Cu2ZnSnSe4 [I-42m] (+1.5% biaxial strain in the (100) plane) was studied in LDA, where its lowest optical phonon at the zone centre (negative if imaginary) equals 52.69 cm⁻¹.

Within PBEsol, wolframite-type scandium tantalate is found to have a mean distance from the Sc site to its 8 nearest neighbours of 2.381 Å.